At the r2SCAN+rVV10 level, Hg$_{3}$O$_{2}$(BF$_{4}$)I$_{2}$ [No. 14] shows a largest atomic moment of 0.37 μB, a magnetisation of 0.00 T and a lead of parallel spins over the best other order of -4 meV per magnetic atom. According to r2SCAN+U, Mn$_{2}$MoO$_{6}$ [No. 2] has a largest atomic moment of 4.08 μB, a magnetisation of 0.18 T and a lead of parallel spins over the best other order of -12 meV per magnetic atom. According to r2SCAN+U, Ho$_{2}$Cr$_{2}$O$_{7}$ [No. 88] (remark: 4f moments left out) has a largest atomic moment of 1.76 μB, a magnetisation of 0.38 T and a lead of parallel spins over the best other order of 17 meV per magnetic atom. According to r2SCAN, MnTiN$_{2}$ [No. 156] has a largest atomic moment of 3.42 μB, a magnetisation of 0.00 T and a lead of parallel spins over the best other order of -491 meV per magnetic atom. According to r2SCAN+rVV10, BiFeInTe$_{4}$ [No. 14] has a largest atomic moment of 3.30 μB, a magnetisation of 0.00 T and a lead of parallel spins over the best other order of -76 meV per magnetic atom. At the r2SCAN level, LiAg2F6 [Pc] (remark: the magnetic order is undecided) shows a largest atomic moment of 0.83 μB and a magnetisation of 0.00 T. According to r2SCAN, YCo$_{4}$Al$_{8}$ [No. 139] has a largest atomic moment of 1.11 μB, a magnetisation of 0.00 T, a size of the spin polarisation at Fermi level of 0.00 % and a lead of parallel spins over the best other order of -6 meV per magnetic atom. According to r2SCAN, Nb$_{2}$Cr$_{2}$C$_{3}$ [No. 166] has a largest atomic moment of 1.93 μB, a magnetisation of 0.00 T, a size of the spin polarisation at Fermi level of 0.00 % and a lead of parallel spins over the best other order of -128 meV per magnetic atom. According to r2SCAN, La4Zn5P [P-1] (remark: the magnetic order is undecided) has a largest atomic moment of 0.10 μB, a magnetisation of 0.00 T and a size of the spin polarisation at Fermi level of 1 %. At the r2SCAN level, Sr$_{7}$Sc$_{2}$Hf$_{4}$V$_{2}$As$_{2}$O$_{17}$ [No. 139] shows a largest atomic moment of 1.71 μB, a magnetisation of 0.00 T and a lead of parallel spins over the best other order of -125 meV per magnetic atom. According to r2SCAN+rVV10, CrZr$_{2}$AsSe$_{4}$ [No. 12] (remark: the magnetic order is undecided) has a largest atomic moment of 2.87 μB, a magnetisation of 0.00 T, a size of the spin polarisation at Fermi level of 0.00 % and a lead of parallel spins over the best other order of -3 meV per magnetic atom. According to HSE06, LaRuSiO5 [P-1] has a largest atomic moment of 1.16 μB, a magnetisation of 0.00 T and a lead of parallel spins over the best other order of -2 meV per magnetic atom.